{"formula": "LaYAl2O6", "sg": "R32", "xc": "GGA-PBE", "remark": "doubtful: the cell and its end members may not have kept one structure", "energy of mixing from YAlO3 and LaAlO3 in the R-3c structure [meV/atom]": 14.74}